Simulation summary

LaCo4Si [Cmmm] was studied in DFT-PBEsol, where its E_f equals -0.28 eV/atom.
Within HISS, Al3N2As [R32] is found to have a calculated band gap of 3.00 eV.
Within PET-OMat-S (machine-learned potential), ordered Zn2PdGa0.5Al0.5 [P-6m2] is found to have a V/N of 15.9 Å3/atom.
Within optB88-vdW, TaNb5As6 (tantalum niobium arsenide) [Amm2] is found to have a DOS within ~0.4 eV of EF of 0.326 states/eV per atom.
intermetallic Y2PdMn3Sn4 [P-4m2] was studied in DFT-r2SCAN, where its C13 equals 55.25 GPa, its C33 equals 93.06 GPa, its C44 equals 14.43 GPa, its largest single-site spin moment (m_max) equals 4.238 μ_B, its isotropic Poisson ratio (VRH) equals 0.363 and its longitudinal acoustic velocity (polycrystalline average) equals 3.572 km/s.
Within WC, NaBrF [I4/mmm] (on the lattice of NaClF) is found to have a calculated minimum vertical band gap of 1.054 eV.
Within DFT-HSE06, ordered SrHf0.5Ti0.5Se3 [P4mm] is found to have a calculated band gap of 0.00 eV.
Mg2ScN (magnesium scandium nitride) [R-3m] was studied in RPA@r2SCAN, where its E_f equals -0.37 eV/atom.